Calculated properties

According to HSE06-D3(BJ) on r2SCAN+rVV10 geometries, a bilayer of α-In2Se3-type In2Te3 (fourfold side down) in AbBcA CbBaC stacking (sites lettered from the bottom, anions in capitals) (remark: not checked against measurements; a layer's own planes slip at some shifts, so it may keep its form only by symmetry) has a dipole potential step (upper vacuum relative to lower vacuum) of -2027.1 mV.
According to optB86b-vdW, a bilayer of SnSSe (S-Sn-Se from the bottom) on HfSe2 in AbC BcA stacking (sites lettered from the bottom, anions in capitals, strained to a common lattice) (remark: not checked against measurements) has a dipole potential step (upper vacuum relative to lower vacuum) of 193.6 mV, an interlayer shear mode frequency in the rigid-layer approximation of 12.2 cm⁻¹ and a rigid-layer compressional mode frequency of 28.3 cm⁻¹.
According to HSE06-D3(BJ) on r2SCAN+rVV10 geometries, 6-layer WSe2 with AbA BcB AbA BcB CaC BcB stacking (sites lettered from the bottom, anions in capitals) (remark: not checked against measurements) has a dipole potential step (upper vacuum relative to lower vacuum) of -46.5 mV and an out-of-plane 2D polarization (positive upward) of -0.412 pC/m.